Calculated properties

According to r²SCAN, CoRhSn4 [C2/c] has a cell volume per atom of 21.2 Å^3/atom.
According to r²SCAN, orthorhombic CeNi3In6 [Pmmn] has a cell volume per atom of 19.9 Å^3/atom.
At the r²SCAN level, monoclinic Y8MgAg2 [C2/m] shows a cell volume per atom of 29.0 Å^3/atom.
At the r²SCAN level, orthorhombic AgAuZn [Imm2] shows a cell volume per atom of 16.2 Å^3/atom.
At the r²SCAN level, tetragonal YAgO [P4/nmm] shows a cell volume per atom of 18.4 Å^3/atom.
According to r²SCAN, hexagonal Ti5CuSb3 [P6_3/mcm] has a cell volume per atom of 17.5 Å^3/atom.
At the r2SCAN+rVV10 level, monoclinic Tl5US5 [C2/m] shows a cell volume per atom of 28.6 Å^3/atom.
At the r²SCAN level, monoclinic Sc6P2O [P2_1/c] shows a cell volume per atom of 17.9 Å^3/atom.
According to r2SCAN+rVV10, Ca3Ru [Cmcm] has a cell volume per atom of 29.1 Å^3/atom.
According to r2SCAN+U, orthorhombic Bi12FeO20 [I222] has a cell volume per atom of 16.1 Å^3/atom.
According to r²SCAN, tetragonal Ca2Pt4InSb3 [P-4m2] has a cell volume per atom of 22.3 Å^3/atom.
At the r²SCAN level, orthorhombic Cr3Ni3Rh2 [Immm] shows a cell volume per atom of 12.3 Å^3/atom.
According to r2SCAN+U, Bi3Mn2Sb3O14 [R-3m] has a cell volume per atom of 13.0 Å^3/atom.
According to r²SCAN, tetragonal BaPt4In4 [P4_2/nmc] has a cell volume per atom of 22.8 Å^3/atom.
According to r²SCAN, monoclinic Ca3Pd2Au2 [C2/m] has a cell volume per atom of 22.2 Å^3/atom.
At the r²SCAN level, orthorhombic V4Mn3Ni [Pmmm] shows a cell volume per atom of 13.0 Å^3/atom.